Simulation summary

Q: What does r²SCAN+U+rVV10 give for Ta2MoO7 (P4/mmm)?
A: The average volume per atom is 13 Å³ per atom.